Calculated properties

scheelite HfGeO4, tantalum-on-hafnium substitution (Ta_Hf) by r2SCAN, against HSE06's band edges → donor transition level below the conduction band minimum 1.77 eV, acceptor level position above Ev 5.92 eV, ionization energy of the deepest defect level, measured from the nearer band edge 1.77 eV
Li5Fe2O7 (P-1) by r2SCAN+U → computed direct gap Eg^dir 1.02 eV
K3SiTe3 (C2/m) by r2SCAN+rVV10 → formation energy from the elements -0.97 eV atom⁻¹
K2Cd3Te4 (P42/nnm) by r2SCAN+rVV10 → magnetic moment per atom 0.00 μB/atom